Simulation summary

Q: What does GGA-PBEsol give for titanium at the gallium position in L12 Fe₃Ga (11.1% Ti) (remark: doubtful)?
A: The density of states within about 0.4 eV of the Fermi level is 0.768 states/eV per atom, the spin polarisation near the Fermi level is -23.91 %, the net spin moment of the cell is 59.5 μB and the largest spin moment on one atom is 2.312 μB.

Q: What does OFR2 give for Au2Ag (Pnma)?
A: The density of states within about 0.4 eV of the Fermi level is 0.273 states/eV per atom.

Q: What does OFR2 give for ScIrGa (#62)?
A: The density of states within about 0.4 eV of the Fermi level is 0.529 states/eV per atom.

Task: estimate the HSE06 hybrid DFT result for a neutral vacant titanium site (next to 4 C and 2 N) in Ti₃VC₂N₂ (#123) (32-atom cell).
Answer: density of states within about 0.4 eV of the Fermi level 0.309 states/eV per atom

Task: estimate the HSE06 hybrid DFT result for cadmium at the indium position in Pt₈In₂P (#65) (1 in 6).
Answer: density of states within about 0.4 eV of the Fermi level 0.412 states/eV per atom

Task: estimate the r2SCAN+SOC result for a neutral Ba vacancy in BaCuAs (P63/mmc) (24-atom cell) (remark: doubtful).
Answer: density of states within about 0.4 eV of the Fermi level 0.336 states/eV per atom

Task: estimate the GGA-PBEsol result for titanium at the niobium position in NbVSb₄ (#8) (1 in 6).
Answer: density of states within about 0.4 eV of the Fermi level 0.390 states/eV per atom

Task: estimate the OFR2 result for sulfur at the nitrogen position (site 1 of 2) in Sc₄GaN₃ (#194) (16.7% S).
Answer: density of states within about 0.4 eV of the Fermi level 0.303 states/eV per atom

Q: What does HSE12s give for a neutral vacant selenium site in In₂Se (#194) (24-atom cell)?
A: The density of states within about 0.4 eV of the Fermi level is 0.304 states/eV per atom.

Q: What does optB88-vdW give for cadmium at the gallium position (8-fold site) in Y₂Pt₄NiGa₃ (#21) (1 in 9)?
A: The density of states within about 0.4 eV of the Fermi level is 0.535 states/eV per atom.

Q: What does DFT-LDA give for a neutral Ir vacancy in CaTiIr2Ge (I-4m2) (25-atom cell)?
A: The density of states within about 0.4 eV of the Fermi level is 0.741 states/eV per atom.

Q: What does GGA-PBEsol give for copper at the palladium position in BaPdAg₂Ga₄ (#166) (1 in 4)?
A: The density of states within about 0.4 eV of the Fermi level is 0.403 states/eV per atom.

Q: What does HSE06 hybrid DFT give for gold at the copper position (site 5 of 5) in PtCu₅ (#8) (1 in 30)?
A: The density of states within about 0.4 eV of the Fermi level is 0.268 states/eV per atom.

Q: What does optB88-vdW give for a neutral Al interstitial in HfZr3Al2C2 (P3m1) (32-atom cell)?
A: The density of states within about 0.4 eV of the Fermi level is 0.330 states/eV per atom.

Task: estimate the r2SCAN+SOC result for gallium at the silicon position in SrRhGeSi₂ (#107) (1 in 10).
Answer: density of states within about 0.4 eV of the Fermi level 0.374 states/eV per atom

Q: What does WC give for MoPt₂Ge₃ (#26)?
A: The density of states within about 0.4 eV of the Fermi level is 0.270 states/eV per atom.

Task: estimate the r2SCAN+SOC result for carbon at the nitrogen position (next to 3 Al and 1 Mo) in MoAlN₂ (#156) (25% C).
Answer: density of states within about 0.4 eV of the Fermi level 0.420 states/eV per atom

Q: What does vdW-DF3-opt1 give for gold at the zinc position (9-fold site) in Y₂PtZn₅ (#11) (1 in 20)?
A: The density of states within about 0.4 eV of the Fermi level is 0.504 states/eV per atom.

Q: What does HISS give for InGa₇N₇As (#6)?
A: The density of states within about 0.4 eV of the Fermi level is 0.036 states/eV per atom.

Task: estimate the HISS result for a neutral vacant silicon site in Y₈Si₃Te₃Se (#166) (30-atom cell).
Answer: density of states within about 0.4 eV of the Fermi level 0.376 states/eV per atom

Task: estimate the r2SCAN+SOC result for Sc₄Bi₄Te₃Se (#107).
Answer: density of states within about 0.4 eV of the Fermi level 0.309 states/eV per atom

Task: estimate the MGGAC result for PdAu₆ (#123).
Answer: density of states within about 0.4 eV of the Fermi level 0.268 states/eV per atom

Q: What does N12 give for ruthenium at the rhodium position in CrRh₂Sn (#123) (1 in 16)?
A: The density of states within about 0.4 eV of the Fermi level is 0.783 states/eV per atom, the spin polarisation near the Fermi level is 54.00 %, the net spin moment of the cell is 27.24 μB and the largest spin moment on one atom is 2.991 μB.

Q: What does TM give for oxygen at the sulfur position in TaS₂ (#166) (12.5% O)?
A: The density of states within about 0.4 eV of the Fermi level is 0.461 states/eV per atom.

Task: estimate the LDA (VWN)+SOC result for indium at the magnesium position (next to 8 Mg) in Mg₁₄YSc (#123) (3.57% In).
Answer: density of states within about 0.4 eV of the Fermi level 0.542 states/eV per atom

Q: What does GGA-PBEsol give for NbVAl₆ (#123)?
A: The density of states within about 0.4 eV of the Fermi level is 0.236 states/eV per atom.

Q: What does HISS give for zinc at the indium position in Ba₂Mg₄InGa₃ (#115) (1 in 4)?
A: The density of states within about 0.4 eV of the Fermi level is 0.517 states/eV per atom.

Task: estimate the GAM result for a neutral Pt-on-Ni antisite (site 3 of 3) in MoPt6Ni5 (Cmmm) (36-atom cell).
Answer: density of states within about 0.4 eV of the Fermi level 1.183 states/eV per atom, spin polarisation near the Fermi level -40.39 %, net spin moment of the cell 9.798 μB and largest spin moment on one atom 0.748 μB

Task: estimate the BLYP result for 4H-Ag.
Answer: density of states within about 0.4 eV of the Fermi level 0.272 states/eV per atom

Q: What does r2SCAN+D3(BJ)-ATM give for a neutral Ir-on-Rh antisite in MgIrRhAl (F-43m) (32-atom cell)?
A: The density of states within about 0.4 eV of the Fermi level is 0.287 states/eV per atom.

Q: What does BEEF-vdW give for Fe₃Pt₅Co₂ (#10)?
A: The density of states within about 0.4 eV of the Fermi level is 0.903 states/eV per atom, the spin polarisation near the Fermi level is -56.48 % and the largest spin moment on one atom is 3.071 μB.

Q: What does PBEsol+SOC give for oxygen at the carbon position (site 2 of 2) in Ta₄AlC₃ (#194) (16.7% O) (remark: doubtful: the cells may differ in a second way, such as a distortion that only some of them made, so their differences needn't come from the stated change)?
A: The density of states within about 0.4 eV of the Fermi level is 0.350 states/eV per atom.